Calculated properties

the transition state of the gas-phase oxidative addition Mo(CH2CHCH2)Cp(CO) + SiH2Cl2 → Mo(CH2CHCH2)(SiH2Cl)CpCl(CO), singlet path | ωB97X-D3(BJ) | bond-breaking Si···Cl distance 2.13 Å | Mayer bond order of the scissile silicon–chlorine bond 0.90 | Mo-Si distance (forming bond) 3.02 Å | forming-bond Mo-Si Mayer BO 0.24 | Mo-Cl distance (forming bond) 2.55 Å | forming-bond Mo-Cl Mayer BO 0.47
first transition state in the aqueous cleavage of the Si-Cl bond of Si(OH)3-Cl by HF2⁻, 3 further explicit waters, etchant at 1 mol/L, associative path; at this point: Si-F forms and H transfer | B3LYP-D4/C-PCM | silicon–chlorine separation along the bond to the leaving group 2.181 Å | magnitude of the imaginary vibrational frequency 187 cm⁻¹ | Si-F distance (forming bond) 2.121 Å | angle between the forming bond and the leaving-group bond 174 degrees
gaseous SiCl(NMe2)3⁺, doublet, cation of: chlorotris(dimethylamino)silane | ωB97X-D3(BJ) | Si–Cl distance 2.021 Å | shortest center-to-ligand Si-N distance 1.670 Å | longest centre–ligand distance r_max(Si–N) 1.747 Å | minimum Cl-Si-N angle 109 degrees | maximum bond angle θ(Cl-Si-N) 117 degrees | θ_min(N–Si–N) 97 degrees
the transition state of the gas-phase reaction HCl + cyclo[CH2SiH2CH2SiH2] → CH3SiH2CH2SiH2Cl, singlet path; second reactant: a molecular model of a carbosilane ring of two Si; surface modeled: a low-k organosilicate | ωB97X-D3(BJ) | Si-Cl distance (forming bond) 2.62 Å | forming-bond Si-Cl Mayer BO 0.47
the transition state of the gas-phase reaction SiCl(CH3)3 + SiH(OSiH3)3 → SiH(CH3)3 + SiCl(OSiH3)3, singlet path; second reactant: a molecular model of a hydride; surface modeled: silica | ωB97X-D3(BJ) | bond-breaking Si···Cl distance 2.68 Å | Mayer bond order of the scissile silicon–chlorine bond 0.35 | bond-breaking Si···H distance 1.55 Å | Mayer bond order of the scissile silicon–hydrogen bond 0.53 | Si-H distance (forming bond) 1.64 Å | forming-bond Si-H Mayer BO 0.40
the transition state of the gas-phase silylation SiCl4 + Si2H6 → SiH3SiCl3 + SiH3Cl, singlet path | ωB97X-D3(BJ) | bond-breaking Si···Cl distance 2.31 Å | Mayer bond order of the scissile silicon–chlorine bond 0.69 | Si–Si distance of the bond being broken 2.51 Å | breaking-bond Si-Si bond order (Mayer) 0.53 | Si···Si distance (forming bond) 2.53 Å | Mayer bond-order index for the developing Si-Si bond 0.56
the gas-phase reaction SiCl3(CH2CH2CH3) + SiH3OH → SiCl2(OSiH3)(CH2CH2CH3) + HCl, second reactant: a molecular model of a lone silanol, in its smallest model; surface modeled: silica | ωB97X-D3(BJ) | distance between the Si and Cl atoms of the reacting bond in the first reactant 2.04 Å | Mayer bond order of the reacting Si-Cl bond in the first reactant 1.20 | Hirshfeld charge q_Si in reactant 1 0.36 e | reacting H-O bond distance in reactant 2 0.96 Å | H–O Mayer bond order in the second reactant (reacting bond) 0.94
reaction VOCl₃(g) + Si₂H₆(g) → VO(SiH₃)Cl₂(g) + SiH₃Cl(g) | ωB97X-D3(BJ) | length of the newly formed Si–Cl bond in the second product 2.05 Å | Mayer bond index for the Si-Cl bond formed in the second product 1.13 | Hirshfeld partial charge q(Si) in the second product 0.34 e
first transition state in the aqueous cleavage of the Si-Cl bond of SiCl(OH)2-Cl by acid hydrolysis with H3O⁺, 3 further explicit waters, etchant at 1 mol/L, associative path; at this point: Si-O forms | B3LYP-D4/C-PCM | silicon–chlorine separation along the bond to the leaving group 2.072 Å | magnitude of the imaginary vibrational frequency 162 cm⁻¹ | Si-O distance (forming bond) 2.291 Å | angle between the forming bond and the leaving-group bond 83 degrees
gas-phase silyl-transfer TS leading from the reactants SiHCl₃ and Si₂H₆ to the products SiH₃SiHCl₂ and SiH₃Cl, singlet pathway | ωB97X-D3(BJ) | Si-Cl distance (forming bond) 2.48 Å | forming-bond Si-Cl Mayer BO 0.48
homogeneous gas reaction BCl₃ + SiH₃ → BCl₂ + SiH₃Cl (abstraction route) | ωB97X-D3(BJ) | length of the newly formed Si–Cl bond in the second product 2.05 Å | Mayer bond index for the Si-Cl bond formed in the second product 1.13 | Hirshfeld partial charge q(Si) in the second product 0.34 e
gas-phase reaction SiCl3(CH2CH2CH3) + SiH(OSiH3)3 → Si(OSiH3)3(SiCl2(CH2CH2CH3)) + HCl, second reactant: a molecular model of a hydride; surface modeled: silica | ωB97X-D3(BJ) | distance between the Si and Cl atoms of the reacting bond in the first reactant 2.04 Å | Mayer bond order of the reacting Si-Cl bond in the first reactant 1.20 | Hirshfeld charge q_Si in reactant 1 0.36 e | reacting H-Si bond distance in reactant 2 1.47 Å | H–Si Mayer bond order in the second reactant (reacting bond) 0.97
vapor-phase ligand metathesis of SiCl₄ with BH₃ giving SiHCl₃ and BH₂Cl | ωB97X-D3(BJ) | distance between the Si and Cl atoms of the reacting bond in the first reactant 2.02 Å | Mayer bond order of the reacting Si-Cl bond in the first reactant 1.25 | Hirshfeld charge q_Si in reactant 1 0.34 e | reacting B-H bond distance in reactant 2 1.20 Å | B–H Mayer bond order in the second reactant (reacting bond) 0.98 | B Hirshfeld charge (reactant 2) 0.18 e
TS of the ligand exchange NbCl₅(g) + SiH(CH₃)₃(g) → NbHCl₄(g) + SiCl(CH₃)₃(g), singlet pathway | ωB97X-D3(BJ) | Si-Cl distance (forming bond) 2.40 Å | forming-bond Si-Cl Mayer BO 0.55
gaseous SiCl2(C2H4) | PBE0-D3(BJ) | Si-Cl bond distance, center to ligand 2.032 Å | Si-C bond distance, center to ligand 1.812 Å | IAO charge on the central Si 1.11 e | Bader partial charge on the Si centre 2.80 e
the product complex of the gas-phase ligand exchange WCl5 + SiH(CH3)3 → WHCl4 + SiCl(CH3)3, doublet | ωB97X-D3(BJ) | r_Si–Cl (bond formed during the reaction) 2.14 Å | Si-Cl Mayer bond order (bond formed by the reaction) 0.88
gaseous SiCl(OEt)⁻, doublet, anion of: chloro(ethoxo)silicon | ωB97X-D3(BJ) | Si–Cl distance 2.274 Å | Si–O distance 1.714 Å | ∠Cl–Si–O 98 degrees
homogeneous gas reaction GeCl₄ + SiCl₃ → GeCl₃ + SiCl₄ (abstraction route) | ωB97X-D3(BJ) | length of the newly formed Si–Cl bond in the second product 2.02 Å | Mayer bond index for the Si-Cl bond formed in the second product 1.25 | Hirshfeld partial charge q(Si) in the second product 0.34 e
gaseous SiCl2(NMe2)2, name: dichlorobis(dimethylamino)silane | ωB97X-D3(BJ) | center-to-ligand Si-Cl separation 2.058 Å | center-to-ligand Si-N separation 1.693 Å | chlorine–silicon–chlorine angle 105 degrees | minimum Cl-Si-N angle 108 degrees | maximum bond angle θ(Cl-Si-N) 113 degrees | nitrogen–silicon–nitrogen angle 110 degrees
reactant complex of the gas-phase reaction HfCp2Cl2 + Si(OH)3(Si(OH)3) → Hf(Si(OH)3)Cp2Cl + SiCl(OH)3, singlet; second reactant: a molecular model of an oxygen vacancy, which is an Si-Si bond; surface modeled: silica | ωB97X-D3(BJ) | r_Si–Cl (bond formed during the reaction) 3.45 Å | Si-Cl Mayer bond order (bond formed by the reaction) 0.03
transition state in the aqueous cleavage of the Si-Cl bond of Si(OH)3-Cl by OH⁻, 3 further explicit waters, etchant at 1 mol/L, direct path with no adduct; at this point: Si-O forms, Si-Cl breaks and 2 H transfers | B3LYP-D4/C-PCM | silicon–chlorine separation along the bond to the leaving group 2.282 Å | magnitude of the imaginary vibrational frequency 153 cm⁻¹ | Si-O distance (forming bond) 2.183 Å | angle between the forming bond and the leaving-group bond 171 degrees
first-order saddle point on the gas-phase potential energy surface for TiCl₄ + Si(CH₃)(OSiH₃)₃ → Ti(CH₃)Cl₃ + SiCl(OSiH₃)₃, singlet path; second reactant: a molecular model of a methyl; surface modeled: a low-k organosilicate | ωB97X-D3(BJ) (remark: another of the model's groups binds in the highest saddle, which may lie too low) | Si-Cl distance (forming bond) 2.15 Å | forming-bond Si-Cl Mayer BO 0.86
the reactant complex of the gas-phase ligand exchange SiHCl3 + AlI3 → SiHCl2I + AlClI2, singlet | ωB97X-D3(BJ) | Si-Cl internuclear distance for the bond broken in going from reactants to products 2.10 Å | Mayer bond order of the reaction's scissile Si–Cl bond 0.97 | Al-I internuclear distance for the bond broken in going from reactants to products 2.46 Å | Mayer bond order of the reaction's scissile Al–I bond 1.18 | r_Si–I (bond formed during the reaction) 3.85 Å | Si-I Mayer bond order (bond formed by the reaction) 0.04
TS of the oxidative addition RhCl(CO)(g) + SiH₂Cl₂(g) → Rh(SiH₂Cl)Cl₂(CO)(g), triplet PES | ωB97X-D3(BJ) | bond-breaking Si···Cl distance 2.55 Å | Mayer bond order of the scissile silicon–chlorine bond 0.38 | Rh-Si distance (forming bond) 2.30 Å | forming-bond Rh-Si Mayer BO 0.83 | Rh-Cl distance (forming bond) 2.31 Å | forming-bond Rh-Cl Mayer BO 0.81